According to scalar-relativistic MP2, an isolated Ti⁰–Sn⁰ atom pair (lowest state found, referenced to the free atoms) (remark: not checked against measurements) has an interaction energy (1.2 Å apart) of 71.35 eV, an interaction energy (1.3 Å apart) of 47.77 eV, an interaction energy (1.4 Å apart) of 31.88 eV, an interaction energy (1.5 Å apart) of 20.51 eV, an interaction energy (1.6 Å apart) of 13.41 eV and an interaction energy (1.8 Å apart) of 4.695 eV.
According to scalar-relativistic CCSD(T), an isolated pair of neutral N and Rh atoms (lowest electronic state found, relative to the separate atoms) (remark: not checked against measurements) has an interaction energy (0.15 Å apart) of 10328.7 eV, an interaction energy (0.2 Å apart) of 6072.1 eV, an interaction energy (0.25 Å apart) of 3807.9 eV, an interaction energy (0.3 Å apart) of 2484.6 eV, an interaction energy (0.35 Å apart) of 1686.9 eV and an interaction energy (0.4 Å apart) of 1189.6 eV.
According to scalar-relativistic PBE0, an isolated I⁰–Lu⁰ atom pair (lowest state found, referenced to the free atoms) (remark: not checked against measurements) has an interaction energy (0.4 Å apart) of 8211.5 eV, an interaction energy (0.45 Å apart) of 5642.9 eV, an interaction energy (0.5 Å apart) of 4003.3 eV, an interaction energy (0.6 Å apart) of 2169.9 eV, an interaction energy (0.7 Å apart) of 1237.6 eV and an interaction energy (0.8 Å apart) of 730.3 eV.
According to scalar-relativistic Hartree-Fock, an isolated Be⁰–Ne⁰ atom pair (lowest state found, referenced to the free atoms) (remark: not checked against measurements) has an interaction energy (0.05 Å apart) of 8353.0 eV, an interaction energy (0.07 Å apart) of 5367.0 eV, an interaction energy (0.1 Å apart) of 3237.3 eV, an interaction energy (0.125 Å apart) of 2291.2 eV, an interaction energy (0.15 Å apart) of 1688.4 eV and an interaction energy (0.2 Å apart) of 995.5 eV.
At the scalar-relativistic MP2 level, an isolated Si⁰–Pd⁰ atom pair (lowest state found, referenced to the free atoms) (remark: not checked against measurements) shows an interaction energy (1.2 Å apart) of 35.15 eV, an interaction energy (1.3 Å apart) of 20.29 eV, an interaction energy (1.4 Å apart) of 10.85 eV, an interaction energy (1.5 Å apart) of 4.853 eV, an interaction energy (1.6 Å apart) of 1.048 eV and an interaction energy (1.8 Å apart) of -2.697 eV.
According to scalar-relativistic r2SCAN, an isolated pair of neutral V and Rh atoms (lowest electronic state found, relative to the separate atoms) (remark: not checked against measurements) has an interaction energy (0.25 Å apart) of 10581.0 eV, an interaction energy (0.3 Å apart) of 6939.2 eV, an interaction energy (0.35 Å apart) of 4643.8 eV, an interaction energy (0.4 Å apart) of 3241.5 eV, an interaction energy (0.45 Å apart) of 2329.3 eV and an interaction energy (0.5 Å apart) of 1713.1 eV.
According to scalar-relativistic PBE0, an isolated F⁰–I⁰ atom pair (lowest state found, referenced to the free atoms) (remark: not checked against measurements) has an interaction energy (1.8 Å apart) of -2.772 eV.
According to scalar-relativistic CCSD(T), an isolated Y⁰–W⁰ atom pair (lowest state found, referenced to the free atoms) (remark: not checked against measurements; lacks spin-orbit coupling, which matters here) has an interaction energy (1.1 Å apart) of 138.6 eV, an interaction energy (1.2 Å apart) of 86.86 eV, an interaction energy (1.3 Å apart) of 54.21 eV, an interaction energy (1.4 Å apart) of 33.06 eV, an interaction energy (1.5 Å apart) of 19.55 eV and an interaction energy (1.6 Å apart) of 11.01 eV.
At the scalar-relativistic ωB97M-V level, an isolated Ti⁰–V⁰ atom pair (lowest state found, referenced to the free atoms) (remark: not checked against measurements) shows an interaction energy (1.8 Å apart) of -0.382 eV.
According to scalar-relativistic PBE0, an isolated pair of neutral Mn atoms (lowest electronic state found, relative to the separate atoms) (remark: not checked against measurements) has an interaction energy (1.8 Å apart) of 2.832 eV, an interaction energy (2 Å apart) of 1.679 eV, an interaction energy (2.2 Å apart) of 0.715 eV and an interaction energy (2.4 Å apart) of 0.218 eV.
According to scalar-relativistic MP2, an isolated Ga⁰–Bi⁰ atom pair (lowest state found, referenced to the free atoms) (remark: not checked against measurements) has an interaction energy (0.8 Å apart) of 570.9 eV, an interaction energy (0.9 Å apart) of 349.1 eV and an interaction energy (1 Å apart) of 214.6 eV.
At the scalar-relativistic ωB97M-V level, an isolated pair of neutral Na and Ir atoms (lowest electronic state found, relative to the separate atoms) (remark: not checked against measurements) shows an interaction energy (0.25 Å apart) of 8065.9 eV, an interaction energy (0.3 Å apart) of 5141.3 eV, an interaction energy (0.35 Å apart) of 3440.1 eV, an interaction energy (0.4 Å apart) of 2397.1 eV, an interaction energy (0.45 Å apart) of 1715.9 eV and an interaction energy (0.5 Å apart) of 1246.1 eV.